Calculated properties

Compound & Space group & Method & Real part of the relative permittivity at 633 nm & Optical dielectric constant (imaginary part, 633 nm) \\
\hline
NbRh$_{2}$ & Cmmm, #65 & r²SCAN & 1.5 & 43 \\
HfAlB$_{4}$ & P6/mmm, #191 & r²SCAN & 2.0 & 12 \\
Zr$_{6}$PtGa & Pm$\bar{3}$, #200 & r²SCAN & -19 & 34 \\
LiEu$_{2}$ & I4/mmm, #139 & r²SCAN & -5.1 & 14 \\
BaIrAl$_{3}$ & Imma, #74 & r²SCAN & 8.6 & 18 \\
NbCo & Cmcm, #63 & r²SCAN & 11 & 31 \\
W$_{2}$CrMn$_{3}$ & R$\bar{3}$m, #166 & r²SCAN & 8.0 & 35 \\
YPtP & P$\bar{6}$m2, #187 & r²SCAN & 1.7 & 13 \\
LaMg$_{14}$Al & Amm2, #38 & r²SCAN & -27 & 17 \\
V$_{4}$W$_{3}$Mo$_{4}$ & I4/mmm, #139 & r²SCAN & -1.9 & 26 \\
MgTi$_{2}$W & P4/mmm, #123 & r²SCAN & 1.9 & 23 \\
Ti$_{3}$VAl$_{2}$C$_{2}$ & P3m1, #156 & r²SCAN & 5.2 & 15 \\